DFT results

Crystal & Symmetry & System & Theory & Result \\
\hline
Mo2Cr & P-3m1 & (0001) surface, 5.3 Å film & PBEsol & DOS within ~0.2 eV of E$_F$ 1.160 states/eV per atom \\
orthorhombic ordered Ga$_{0.6}$Al$_{0.4}$P (1 0 0) surface & Imm2, orthorhombic & 7.7 Å slab & HSE06 & calculated electronic band gap 2.1 eV \\
trigonal ordered Mg$_{0.25}$Cd$_{0.125}$Zn$_{0.625}$O & P3m1, trigonal & neutral Zn vacancy defect (Vac$_\text{Zn}$) (site 1 of 5), 64-atom supercell, elemental reference states & r2SCAN & E$_f$ 6.3 eV \\
trigonal WCrCN (11$\bar{2}$0) surface & P3m1, trigonal & 7.0 Å slab & HSE06 & vacuum work function 4.7 eV \\